Simulation summary

According to r²SCAN, Y2Au2Al [P4/mbm] has an avg. Bader charge (Y) of 1.75 e, an avg. Bader charge (Au) of -1.79 e and an avg. Bader charge (Al) of 0.08 e.
According to r²SCAN+U+rVV10 shifted to the HSE06 gap, Rb2AgCrCl6 [P-3m1, trigonal] has a long-wavelength refractive index of 1.78, an ion-clamped dielectric constant of 3.17, a RI at 589 nm of 1.82, a Δn(λ → ∞) of 0.034, an optical birefringence at 589 nm of 0.041 and an Abbe's number of 24.